## arsenopyrite-type iridium pernitride, under biaxial strain of -1.5% in the (100) plane
GLLB-SC results
computed band gap: 0.61 eV

## Ga1 Pd4 Pt4 (I4/mmm), in the unit cell of Pt4Ni4Ga
HSE06 results
computed band gap: 0.00 eV

## AlHBrI (P-3m1)
HSE06+D3(BJ) results
computed band gap: 0.31 eV

## Xe (xenon) (Fm-3m), starting from cubic close packing
DD-RSH-CAM results
computed band gap: 10.31 eV
expt.: Xe (solid): band gap = 9.28 eV (ionization to conduction band bottom)

## N4 Nb1 Zr4 (I4/m)
PBEsol results
computed band gap: 0.00 eV

## MgCN2 (magnesium cyanamide) (R-3m), -3% axial strain along [0001] at fixed cross-section
HSE06 results
computed band gap: 5.41 eV

## SrSnO3 (strontium stannate) (Imma), uniaxial strain ε = +2.4% along [010]
GW (G0W0@PBEsol) results
computed band gap: 3.25 eV
expt.: unstrained SrSnO3 (perovskite, Pnma): optical gap = 4.06 eV

## Co1 Ni4 Pt3 (Imm2), +2% biaxial strain parallel to (100), zero out-of-plane strain
HISS results
computed band gap: 0.00 eV